First-principles data

| formula | symmetry | theory | remark | enthalpy of mixing ΔH_mix from the I4/mmm end members Cs2CaI4 and Cs2CaCl4 [meV per atom] |
|---|---|---|---|---|
| CaCs2ICl3 | Immm | LAK | doubtful: it includes the strain energy of another functional's geometry | 74.50 |